Simulation summary

| Crystal | Space group | Functional | Result |
|---|---|---|---|
| Na2ScTiS4 | P2/m | r2SCAN meta-GGA | nearest-neighbour Ti–S distance 2.53 Å; nearest-neighbour Sc–S distance 2.58 Å; nearest-neighbour Na–S distance 2.82 Å |
| Ti2Pd2GaBi | I-42d | r2SCAN meta-GGA | nearest-neighbour Ti–Pd distance 2.54 Å; nearest-neighbour Pd–Ga distance 2.59 Å; nearest-neighbour Pd–Bi distance 2.72 Å |
| IrCu | P4/nmm | r2SCAN meta-GGA | d_NN(Cu–Cu) 2.49 Å; d_NN(Ir–Ir) 2.64 Å |
| CaAl2Cl8 | I41/acd | r²SCAN+rVV10 | nearest-neighbour Al–Cl distance 2.13 Å; nearest-neighbour Ca–Cl distance 2.77 Å |
| FrPu2Cl6 | C2/m | r²SCAN+U | nearest-neighbour Pu–Cl distance 2.79 Å; nearest-neighbour Fr–Cl distance 3.58 Å |
| Ru2Rh | Cmcm | r2SCAN meta-GGA | d_NN(Ru–Ru) 2.63 Å; d_NN(Rh–Rh) 2.65 Å |
| Sc5Sn3 | P63/mcm | r2SCAN meta-GGA | nearest-neighbour Sc–Sn distance 2.89 Å |
| Na2MnV2Se6 | C2/m | r2SCAN meta-GGA | nearest-neighbour V–Se distance 2.48 Å; nearest-neighbour Mn–Se distance 2.50 Å; nearest-neighbour Na–Se distance 2.92 Å |